Simulation summary

compound & system & functional & remark & initial-state contribution to the Ga 1s binding energy shift from the average over Ga atoms in the defect-free film [eV] & initial-state chemical shift of the Ga 1s XPS binding energy from the same atom's defect-free value [eV] \\
\hline
amorphous InGaZnO4 (cooled at 270 K/ps) & Ga atom (bonded to 5 O; 3.68 Å from the defect) at interstitial H (charge +1; as a hydroxyl; nearest metals Zn at 2.3 Å, In at 2.6 Å, Ga at 2.6 Å, Zn at 2.7 Å and In at 3.0 Å) & DFT-r2SCAN & not checked against measurements; a learned potential made the glass; without the cell's charged background, about 0.2 eV higher per unit of positive charge; with the core hole its sign may differ & -0.18 & -0.07 \\